Ca2MnRh2 (C2/c) by r²SCAN => Ca 3d partial density of states at the Fermi level per eV per Ca atom 0.20, Mn 3d partial density of states at the Fermi level per eV per Mn atom 0.22, Rh 4d partial density of states at the Fermi level per eV per Rh atom 0.39
ScTi2Ir3 (P4/mmm) by r²SCAN => Sc 3d partial density of states at the Fermi level per eV per Sc atom 0.54, Ti 3d partial density of states at the Fermi level per eV per Ti atom 0.95, Ir 5d partial density of states at the Fermi level per eV per Ir atom 0.32
Sc5Pt2Te2 (Cmce) by r²SCAN => Sc 3d partial density of states at the Fermi level per eV per Sc atom 0.81, Pt 5d partial density of states at the Fermi level per eV per Pt atom 0.098, Te 5s partial density of states at the Fermi level per eV per Te atom 0.011, Te 5p partial density of states at the Fermi level per eV per Te atom 0.10
KTl3Mn2Cl9 (P-3m1) by r²SCAN+U+rVV10 => Tl 6s partial density of states at the Fermi level per eV per Tl atom 0.00, Tl 6p partial density of states at the Fermi level per eV per Tl atom 0.00, Mn 3d partial density of states at the Fermi level per eV per Mn atom 0.38, Cl 3p partial density of states at the Fermi level per eV per Cl atom 0.16
MnAu14Sb (Amm2) by r²SCAN => Mn 3d partial density of states at the Fermi level per eV per Mn atom 0.31, Au 5d partial density of states at the Fermi level per eV per Au atom 0.082, Sb 5s partial density of states at the Fermi level per eV per Sb atom 0.049, Sb 5p partial density of states at the Fermi level per eV per Sb atom 0.38
AuIn6Bi2 (P2/m) by r²SCAN+rVV10 => Au 5d partial density of states at the Fermi level per eV per Au atom 0.10, In 5s partial density of states at the Fermi level per eV per In atom 0.11, In 5p partial density of states at the Fermi level per eV per In atom 0.27, Bi 6s partial density of states at the Fermi level per eV per Bi atom 0.056, Bi 6p partial density of states at the Fermi level per eV per Bi atom 0.33
Y2GaSi2 (Immm) by r²SCAN => Y 4d partial density of states at the Fermi level per eV per Y atom 0.71, Ga 4s partial density of states at the Fermi level per eV per Ga atom 0.047, Ga 4p partial density of states at the Fermi level per eV per Ga atom 0.20, Si 3p partial density of states at the Fermi level per eV per Si atom 0.21
SrRuRh2Ga4 (R-3m) by r²SCAN => Sr 4d partial density of states at the Fermi level per eV per Sr atom 0.21, Ru 4d partial density of states at the Fermi level per eV per Ru atom 0.45, Rh 4d partial density of states at the Fermi level per eV per Rh atom 0.28, Ga 4s partial density of states at the Fermi level per eV per Ga atom 0.029, Ga 4p partial density of states at the Fermi level per eV per Ga atom 0.16
La2Pt12Ga7 (P-6) by r²SCAN => La 5d partial density of states at the Fermi level per eV per La atom 0.49, La 4f partial density of states at the Fermi level per eV per La atom 0.064, Pt 5d partial density of states at the Fermi level per eV per Pt atom 0.26, Ga 4s partial density of states at the Fermi level per eV per Ga atom 0.064, Ga 4p partial density of states at the Fermi level per eV per Ga atom 0.27
Zr2Bi (C2/m) by r²SCAN => Zr 4d partial density of states at the Fermi level per eV per Zr atom 0.61, Bi 6s partial density of states at the Fermi level per eV per Bi atom 0.012, Bi 6p partial density of states at the Fermi level per eV per Bi atom 0.062
SrNi2Cu3 (P6/mmm) by r²SCAN => Sr 4d partial density of states at the Fermi level per eV per Sr atom 0.25, Ni 3d partial density of states at the Fermi level per eV per Ni atom 0.63, Cu 3d partial density of states at the Fermi level per eV per Cu atom 0.10
Ag4Zn2Al5 (C2/m) by r²SCAN => Ag 4d partial density of states at the Fermi level per eV per Ag atom 0.039, Zn 3d partial density of states at the Fermi level per eV per Zn atom 0.006, Al 3p partial density of states at the Fermi level per eV per Al atom 0.21
TaPdZn2 (P4/mmm) by r²SCAN => Ta 5d partial density of states at the Fermi level per eV per Ta atom 0.83, Pd 4d partial density of states at the Fermi level per eV per Pd atom 0.17, Zn 3d partial density of states at the Fermi level per eV per Zn atom 0.016
Ca3Mg7Ag4 (C2/m) by r²SCAN => Ca 3d partial density of states at the Fermi level per eV per Ca atom 0.63, Ag 4d partial density of states at the Fermi level per eV per Ag atom 0.026
La2NiIr3Ge4 (P-4m2) by r²SCAN => La 5d partial density of states at the Fermi level per eV per La atom 0.61, La 4f partial density of states at the Fermi level per eV per La atom 0.079, Ni 3d partial density of states at the Fermi level per eV per Ni atom 0.50, Ir 5d partial density of states at the Fermi level per eV per Ir atom 0.49, Ge 4s partial density of states at the Fermi level per eV per Ge atom 0.034, Ge 4p partial density of states at the Fermi level per eV per Ge atom 0.35
SrNiIrGe2 (I-4m2) by r²SCAN => Sr 4d partial density of states at the Fermi level per eV per Sr atom 0.33, Ni 3d partial density of states at the Fermi level per eV per Ni atom 0.47, Ir 5d partial density of states at the Fermi level per eV per Ir atom 0.48, Ge 4s partial density of states at the Fermi level per eV per Ge atom 0.032, Ge 4p partial density of states at the Fermi level per eV per Ge atom 0.29